Q: What does r²SCAN give for Cr2AlSi3 in P4mm?
A: The density ρ is 4.92 g/cm^3, the formation energy with respect to competing phases is 43 meV per atom, the energy of cohesion is 4.31 eV per atom and the total density of states (TDOS) at EF is 0.28 per eV per atom.